First-principles data

At the PET-OMAD-S (machine-learned potential) level, WMoSi4 in C2/m (+2% biaxial strain in the (001) plane, other dimensions held) shows an elastic strain energy of 16.23 meV atom⁻¹ and an average in-plane normal stress (+ tensile, − compressive) of 9.441 GPa.
At the r2SCAN+rVV10 level, orthorhombic boron nitride in Fmm2 (+1.2% [100] uniaxial strain) shows a hole effective mass (harmonic mean over directions) of 0.935 mₑ, an elastic strain energy of 3.343 meV atom⁻¹ and a uniaxial stress (tension positive) of 10.28 GPa.
At the PBE+D3(BJ) level, hexagonal WSeTe in P-6m2 ((0001) in-plane biaxial strain of +1.5%) shows a lattice strain perpendicular to the (0001) planes of -0.599 %.
At the PBEsol+D3(BJ) level, LaLuAl2O6 in Imm2 shows a calculated lowest direct band-gap energy E_dir of 4.364 eV.
At the PBE level, orthorhombic LaSi6 in Cmcm shows a cell volume per atom of 18.8 A^3/atom.
According to r2SCAN+D4, orthorhombic K2BaSi4 in Ima2 has a conduction-band effective mass of 0.72 mₑ.
At the PBE+rVV10L level, Sr2HfTiO6 in Amm2 (remark: doubtful) shows a conduction-band effective mass of 1.90 mₑ.
According to r²SCAN, tetragonal RbCdSb in P4/nmm ((001) in-plane biaxial strain of +2.4%) has an average in-plane normal stress (+ tensile, − compressive) of 1.011 GPa.
According to RPBE+D3, Ga4TeSe2S in P3m1 (-3.6% biaxial strain in the (0001) plane, other dimensions held) has an elastic strain energy of 25.55 meV atom⁻¹ and an average in-plane normal stress (+ tensile, − compressive) of -4.636 GPa.
At the PBE+U level, cubic Cs2KCrO3 in P2_13 shows a cell volume per atom of 26.5 A^3/atom.
According to PBEsol, tetragonal Pb2CGe in P-4m2 has a ρ_calc of 8.391 g/cm3, a mean nearest-neighbour distance of 2.453 Å, a lattice constant a of 4.013 Å, a c lattice constant of 6.133 Å and an average Pb-site bond length (2 nearest neighbors) of 2.371 Å.
According to PBE, cubic Ca2SnZrO6 in Fm-3m has a ΔE_f of -2.61 eV atom⁻¹.
According to AM05, MnPS3 in C2/m (+2% biaxial strain in the (001) plane) has a net spin moment of 0.00 Bohr magnetons per atom.
At the LDA level, rhombohedral NaSc2FeO6 in R-3 shows a maximum spin magnetic moment on a single atom of 2.295 μB and a hole effective mass (harmonic mean over directions) of 3.008 mₑ.
According to PBEsol, tetragonal PtNiCuAl3 in P4mm has a ΔE_f of -0.62 eV atom⁻¹.
At the PBEsol level, monoclinic VPdTe2S2 in P2/m shows a near-Fermi-level density of states (DOS, window half-width ≈ 0.2 eV) of 0.614 states/eV per atom.